Simulation summary

We ran OFR2 on Ra_Cs in CsZn₄As₃ (space group P4/mmm) (substituted fraction x = 1/4) (remark: doubtful: it includes the strain energy of another functional's geometry) and found that its substitution energy is -0.59 eV.
When Hg_Ga in V₂GaC (space group P6₃/mmc) (substituted fraction x = 1/8) is calculated with SCAN+rVV10 (remark: doubtful: it includes the strain energy of another functional's geometry), the substitution energy is 1.13 eV.
We ran optB86b-vdW on Ir substituting for Au (next to 10 Au and 2 Sn) in Au5Sn (space group R32) (1 in 20) (remark: doubtful: it includes the strain energy of another functional's geometry) and found that its substitution energy is 1.02 eV.
We ran DFT-PBEsol on Zn substituting for Co (site 1 of 2) in Mn4RuCo3 (space group Pmmm) (1 in 12) and found that its substitution energy is 0.35 eV.
We ran rVV10 on Bi_Sn (site 1 of 3) in Ba₂MgAg₃Sn₄ (space group C222) (substituted fraction x = 1/12) (remark: doubtful: it includes the strain energy of another functional's geometry) and found that its substitution energy is 0.04 eV.
We ran rev-vdW-DF2 on Zn_Al in Nb₃Al₂C (space group P4₁32) (substituted fraction x = 1/8) and found that its substitution energy is 0.35 eV.
We ran DFT-PBEsol on Sn_Ge in α-cristobalite germanium dioxide (space group P4₁2₁2) (substituted fraction x = 1/8) and found that its substitution energy is 0.96 eV.
When W substituting for Mo (next to 7 Mo, 6 Nb and 1 V) in NbVMo3 (space group C2/c) (1 in 18) is calculated with r2SCAN+rVV10 (remark: doubtful: it includes the strain energy of another functional's geometry), the substitution energy is 0.01 eV.
We ran DFT (LDA) on Co_Sn in 2H-tin disulfide (space group P-3m1) (substituted fraction x = 1/9) (remark: doubtful: it includes the strain energy of another functional's geometry) and found that its substitution energy is 0.46 eV.
When Fe substituting for Cu (9-fold site) in Sc3Cu4Sn2 (space group P31m) (1 in 12) is calculated with N12 (remark: doubtful: it includes the strain energy of another functional's geometry), the substitution energy is 1.09 eV.
We ran PET-MAD-S 1.6 (machine-learned potential) on Al_In (site 1 of 2) in In₂SnS₅ (space group P1) (substituted fraction x = 1/8) and found that its substitution energy is -1.24 eV.
When Mo substituting for Ti in LiNbO3-type ZnTiO3 (space group R3c) (1 in 8) is calculated with DFT (r2SCAN), the substitution energy is 4.49 eV.
When Li substituting for Pd (site 3 of 4) in TiPd9Al2 (space group P4/mmm) (1 in 36) is calculated with r2SCAN+SOC (remark: doubtful: it includes the strain energy of another functional's geometry), the substitution energy is -0.48 eV.
We ran r2SCAN+rVV10 on Mn_Pb in lead dioxide (space group Pnma) (substituted fraction x = 1/8) and found that its substitution energy is -2.24 eV.
When Ga_Al in RhPt₂CuAl₈ (space group P422) (substituted fraction x = 1/16) is calculated with MS1 (remark: doubtful: it includes the strain energy of another functional's geometry), the substitution energy is 0.37 eV.
We ran DFT-PBEsol on P substituting for Se in Ba4SeTe3 (space group Cmmm) (1 in 4) (remark: doubtful) and found that its substitution energy is 3.11 eV.